Calculated properties

formula, case, method, remark, result
Mg at the Σ13 (510)[001] STGB in fcc Cu, one segregated atom for every 0.98 nm² of boundary, RPBE, the same calculation in r2SCAN missed its lab check, solute segregation energy to the lowest-energy site from a substitutional site in bulk Cu (negative if bound) -0.88 eV
Cr at the Cu(111)/β-Si₃N₄(0001) coincidence interface, "energetically preferred interstitial site, solute coverage of one atom per 0.50 nm², surface unit cells matched 9:1, relative rotation 0°, -0.3% and -0.3% strain on Si₃N₄", r²SCAN, "not checked against measurements; an idealized interface, with no sites tried inside the Si3N4", segregation energy from substitutional solution in bulk copper (negative when the solute is bound) 0.25 eV